Q: What does DFT-LDA give for a sheet of In3Ga3S3Te2Se (remark: doubtful: it includes the strain energy of another functional's geometry)?
A: The enthalpy of mixing from the two-dimensional end members InGaSSe and InGaSTe of the same structure type is -3.176 meV per atom.